First-principles data

In₂GaAl₂P₅ (indium gallium aluminum phosphide) (space group I4̄m2) (+2.25% shear strain between [110] and [001]) was studied in r2SCAN, where its E_strain equals 2.018 meV per atom and its shear stress component equals 1.281 GPa.
AgAlSe₂ (silver aluminum selenide) (space group P3m1) (-1.5% biaxial strain in the (0001) plane, other dimensions held) was studied in LDA, where its E_strain equals 4.974 meV per atom and its avg. in-plane stress (+ = tension) equals -2.626 GPa.
Within GFN1-xTB (tight binding), B₄P₃Sb (space group Amm2) (-0.75% uniaxial strain along [001]) is found to have an E_strain of 0.517 meV per atom and a uniaxial stress σ (positive in tension) of -1.689 GPa.
BaSiF₆ (space group Fm3̄m) (+4.5% biaxial strain in the (001) plane) was studied in PBEsol (remark: doubtful: two programs disagree under PBEsol), where its E_strain equals 25.16 meV per atom.